First-principles data

Q: What does r2SCAN+rVV10//rev-vdW-DF2 give for adsorbed N2 on Mo(110) (remark: the same calculation in rev-vdW-DF2 missed its lab check on binding energies)?
A: The harmonic free energy of adsorption at 10 Pa (200 °C) is -0.64 eV, the harmonic free energy of adsorption at 10 Pa (300 °C) is -0.39 eV and the harmonic free energy of adsorption at 10 Pa (400 °C) is -0.15 eV.

Task: estimate the RPBE//rev-vdW-DF2 result for MoF4 adsorbed on Mo/Si-terminated tetragonal MoSi2(110) (remark: the same calculation in rev-vdW-DF2 missed its lab check on binding energies).
Answer: harmonic free energy of adsorption at 10 Pa (200 °C) -1.09 eV, harmonic free energy of adsorption at 10 Pa (300 °C) -0.79 eV and harmonic free energy of adsorption at 10 Pa (400 °C) -0.49 eV